DFT results

Sr2HfSnO6 in P4/m by DFT-PBE → ΔEf -2.81 eV atom⁻¹
MoReS4 in P-6m2 by DFT (r2SCAN) (remark: doubtful: it includes the strain energy of another functional's geometry) → ΔEf -0.63 eV atom⁻¹
IrPt2NiAl4 in Pmm2 by SevenNet-l3i5 (machine-learned potential) → ΔEf -0.91 eV atom⁻¹
P2Se3 in Pnma by DFT (LDA) (remark: doubtful: it includes the strain energy of another functional's geometry) → ΔEf 0.01 eV atom⁻¹